- clean ruthenium (0001) surface, reaction Hf(NEtMe)4 → C12H31HfN4* + H* (by C-H scission; Hf(NEtMe)4 = tetrakis(ethylmethylamido)hafnium) at a full inhibitor layer of trimethoxy(propyl)silane (bound by Si(nPr)(OMe)3 → SiC6H15O3* + ½ H2; 1.9 per nm²), less one molecule per cell,, simulation cell cross-section 1.57 nm²: r2SCAN+rVV10 Bader atomic charge of the Ru atom taking part in the reaction, at the transition state 0.04 e, Bader atomic charge of the C atom taking part in the reaction, at the transition state 0.26 e, Bader atomic charge of the H atom taking part in the reaction, at the transition state -0.04 e